Q: What does r²SCAN give for antiperovskite Ti3InN?
A: The phonon cut-off frequency ν_max is 617 cm⁻¹, the mean phonon frequency is 258 cm⁻¹, the Debye temperature from the mean phonon frequency is 496 K, the width of the largest phonon bandgap is 114 cm⁻¹, the E_ZPE is 48.1 meV per atom and the specific heat at constant volume at 298 K is 0.393 J/g·K.